DFT results

r2SCAN meta-GGA gives a Sc₂PbC(101̄3) slab in #194 a surface energy per unit area of 1.41 J/m².

r2SCAN meta-GGA gives the (301) face of CoSn₂ (cobalt distannide) in #140 a surface energy per unit area of 0.81 J/m².

r2SCAN meta-GGA predicts that the (211) surface of cubic BaSnO3 in Pm-3m has a surface energy per unit area of 1.40 J/m².

r2SCAN+U+rVV10 predicts that the (001) surface of TlCu3O4 in P4/mmm has a surface energy per unit area of 0.29 J/m².